{"compound": "LuYO2(O2)", "space_group": "Cm", "method": "r2SCAN+U ΔSCF, scaled to measurement", "energy of Ce³⁺'s lowest 4f-5d absorption [eV]": 2.90}
{"compound": "TiNbGaC", "space_group": "P-3m1", "method": "DFT-r2SCAN", "formation energy [eV/atom]": -0.7}
{"compound": "GeVTe6", "space_group": "C2/m", "method": "r2SCAN+rVV10", "energy of the cheapest swap of two unlike atoms [eV]": 0.68}
{"compound": "AlTaO4", "space_group": "I4_1md", "method": "DFT-HSE06", "calculated band gap [eV]": 4.3}
{"compound": "(30-1) Cu5Au7 surface", "space_group": "C2/m", "method": "DFT-r2SCAN", "surface energy [J/m2]": 1.1}
{"compound": "Fe3GaSn2", "space_group": "P6/mmm", "method": "DFT-r2SCAN", "largest atomic moment [μB]": 2.47, "magnetisation [T]": 0.00, "size of the spin polarisation at Fermi level [%]": 0.00, "lead of parallel spins over the best other order [meV per magnetic atom]": -15}
{"compound": "CuAgZn2", "space_group": "P4/mmm", "system": "V_Cu[0]", "method": "r2SCAN with the RPA's correction", "energy of a vacancy of Cu with the RPA's correction [eV]": 0.42}
{"compound": "RbCdBr3", "space_group": "Pnma", "observed": "density 4.68 g/cm³ (NH4CdCl3 type)", "method": "DFT-r2SCAN", "density [g/cm³]": 4.55, "energy above competing phases [meV/atom]": -17, "cohesive energy [eV/atom]": 2.63}
{"compound": "rock-salt GeSe", "space_group": "Fm-3m", "method": "DFT-r2SCAN", "net magnetic moment [μB/atom]": 0.0}
{"compound": "Ca3Al2N4", "space_group": "C2/c", "method": "DFT-r2SCAN", "bulk modulus [GPa]": 121}
{"compound": "BaCaAg3", "space_group": "Cmcm", "method": "DFT-PBEsol", "shear modulus [GPa]": 16, "Young's modulus [GPa]": 43}
{"compound": "Ba4LuAu7F32", "space_group": "P1", "method": "DFT-r2SCAN", "net magnetic moment [μB/atom]": 0.0}
{"compound": "Hf2Pt9Cd", "space_group": "P4/mmm", "method": "DFT-r2SCAN", "density [g/cm³]": 19.18, "energy above competing phases [meV/atom]": 0, "cohesive energy [eV/atom]": 6.29, "states at Fermi level [per eV per atom]": 0.61}
{"compound": "Fe3GaAl2", "space_group": "P63/mmc", "method": "DFT-r2SCAN", "net magnetic moment [μB/atom]": 0.0}
{"compound": "Mo", "space_group": "Im-3m", "system": "Sc as a dilute alloying solute", "method": "DFT (LDA)", "heat of solution of Sc on Mo's site [eV]": -0.37, "heat of solution of Sc on Mo's site at saturation [eV]": -0.24, "change of volume by one atom of Sc on Mo's site [Å³]": 2.2}
{"compound": "TaFe2B2", "space_group": "Pmc2_1", "method": "DFT-r2SCAN", "formation energy [eV/atom]": -0.4}
{"compound": "Al7W8MoO32", "space_group": "Cm", "method": "r2SCAN+U", "density [g/cm³]": 7.71, "energy above competing phases [meV/atom]": 13}
{"compound": "TiPd2Zn", "space_group": "I4/mmm", "method": "r2SCAN with the RPA's correction", "mean energy of a set of vacancies with the RPA's correction [eV]": 1.40}
{"compound": "Ca7Mg24CrO32", "space_group": "C2/m", "method": "r2SCAN0", "remark": "the magnetic order is undecided", "largest atomic moment [μB]": 3.21, "magnetisation [T]": 0.07}
{"compound": "MgV2O5", "space_group": "Cmcm", "system": "start: r²SCAN", "method": "spin-polarised G0W0 from r2SCAN (with r2SCAN+U's spin-orbit coupling added)", "band gap by G0W0 from r2SCAN with spin-orbit coupling [eV]": 3.54, "splitting of the conduction edge between the spins by G0W0 from r2SCAN with spin-orbit coupling [eV]": 0.00, "margin from the conduction edge up to the lowest empty d level by G0W0 from r2SCAN with spin-orbit coupling [eV]": 0.00}
{"compound": "Hf3Pd4As4", "space_group": "Pm", "method": "DFT-r2SCAN", "net magnetic moment [μB/atom]": 0.0}
{"compound": "Ti6SiN4", "space_group": "Cmcm", "method": "DFT-r2SCAN", "shear modulus [GPa]": 133, "Young's modulus [GPa]": 333}
{"compound": "NaBiSeS", "space_group": "C2/m", "system": "(010) surface", "method": "band alignment in G0W0 (on r2SCAN's bands)", "ionisation energy by G0W0 [eV]": 5.32, "electron affinity by G0W0 at the most stable face [eV]": 4.03}
{"compound": "Sr7PbMn4Sb4O24", "space_group": "I-4", "method": "DFT-r2SCAN", "volume [Å³/atom]": 12}